Computed values

tetragonal MgHf2Ni9 [P4/mmm, #123], +0.8% biaxial strain in the (001) plane / r²SCAN / magnetic moment per atom 0.09 Bohr magnetons per atom
monoclinic RbSeO2F [P21/m, #11], +1.6% biaxial strain in the (001) plane / GGA-PBEsol / V/N 20.5 Å^3/atom
alpha-B [R-3m, #166] / r²SCAN / unit cell dimension a 4.900 angstrom / lattice parameter c 12.52 angstrom / crystal density 2.483 g cm⁻³ / average distance from each atom to its closest neighbor 1.720 angstrom; vs measured: a = 4.908, c = 12.567 Å (α-rhombohedral, hexagonal axes); B (black): density 2.34 g/cm³
cubic spinel MgMn2O4 [Fd-3m] / r²SCAN / crystal density 4.363 g cm⁻³ / average distance from each atom to its closest neighbor 2.000 angstrom / unit cell dimension a 8.450 angstrom / average Mn-site bond length (6 nearest neighbors) 2.024 angstrom
monoclinic ZnCdS4 [P21/c, #14] / SevenNet-l3i5 (machine-learned potential) / isotropic shear modulus μ (Hill approximation) 19.90 GPa / Hill-averaged Young's modulus 53.52 GPa / νH 0.345 / polycrystalline P-wave velocity 4.441 km/s / S-wave velocity of the polycrystalline material 2.162 km/s / θD from elastic constants 266.9 K
tetragonal Al5PBi2Sb2 [I-4m2, #119] / N12 / mh* (harmonic average over directions) 0.093 m_0
monoclinic Ga4NbO8 [C2/m, #12] / SevenNet-0 (machine-learned potential) / heat of formation -2.01 eV atom⁻¹
Zr2FeRh [Cmmm] / MACE-MPA-0 (machine-learned potential) / V/N 17.0 Å^3/atom
orthorhombic Ti3Nb2VGeSi2 [Amm2, #38] / GGA-PBEsol / density of states within about 0.2 eV of the Fermi energy 0.861 states/eV per atom
trigonal Rb2SnPbAsBi [P3m1, #156], P3m1 order with 50% unlike pairs / GGA-PBEsol / energy measured from that of the P3m1 ordering with an unlike-pair fraction of 0% 2.959 meV/atom
rhombohedral YCr2AlO6 [R3, #146], R3 order with 100% unlike pairs / TM / magnetic moment per atom 0.60 Bohr magnetons per atom
36H-SiC, -1.5% biaxial strain in the (0001) plane / r²SCAN / calculated lowest direct band-gap energy E_dir 3.348 eV; vs measured: unstrained SiC (cubic, F-43m): smallest direct gap 6.0 eV (300 K)
rhombohedral MgCd4SSe4 [R3m, #160] / vdW-DF-C09 / electron effective mass 0.09 m_0
VRu [Imma] / PBEsol+SOC / density of states within about 0.2 eV of the Fermi energy 0.928 states/eV per atom
orthorhombic Hf2SnGeO8 [Cmmm, #65] / vdW-DF / mh* (harmonic average over directions) 1.897 m_0
cubic Ba2AlNbO6 [Fm-3m, #225], +1% biaxial strain in the (111) plane / r²SCAN / ΔE vs. the undeformed cell 2.838 meV/atom / mean in-plane stress σ∥ (positive = tensile) 3.898 GPa